[HSE12] PdPt3P2Te6 [C2/m]: calculated band gap = 0.00 eV